DFT results

* clean Si(001)-(2×1) surface, ε_xx = ε_yy = +1.5%, reaction Ga (adatom) + Si (top layer) → Ga (top layer) + Si (adatom) (an adatom's exchange into the top layer), cell cross-section 2.44 nm² parallel to the surface: transition-state theory on r²SCAN+rVV10 (remark: not checked against measurements; a bare dimer is flat rather than buckled in some state; its electronic state is in doubt; on this stretched face a flat dimer may be lower) log10 of the rate constant of crossing the barrier in s⁻¹ (400 °C) 3.2, log10 of the rate constant of crossing the barrier in s⁻¹ (600 °C) 5.4, log10 of the rate constant of crossing the barrier in s⁻¹ (800 °C) 6.8, log10 of the rate constant of crossing the barrier in s⁻¹ (1000 °C) 7.7
* AlHMe2 adsorbed on Ru(0001), with a quarter layer of O in hcp hollows (2×2), coverage 0.99 per nm², reacted: split into AlCH4 (on O and Ru) and CH3 (on Ru), 1 Al-C bond opened: rev-vdW-DF2 (remark: not checked against measurements; counts from the monomer, though the vapour can be largely dimers; other products may be lower) reactive adsorption energy from the gas (negative if exothermic) -2.87 eV
* low-density a-InGaZnO4 (ρ = 5.24 g/cm³), O atom (bonded to 2 Ga and 2 Zn; 3.33 Å from the defect) at interstitial H (charge +1; as a hydroxyl; nearest metals Ga at 2.4 Å, Zn at 2.7 Å, Zn at 2.9 Å, Zn at 2.9 Å and Ga at 3.1 Å): LAK on r²SCAN geometries (remark: such values missed their lab check; a learned potential made the glass) quadrupole coupling C_Q of ¹⁷O 4.10 MHz
* the reaction CCHCHCHC* → CCHCHCC* + H* on Ir(211): RPBE//rev-vdW-DF2 (remark: not checked against measurements) reaction energy (each species adsorbed separately) -0.12 eV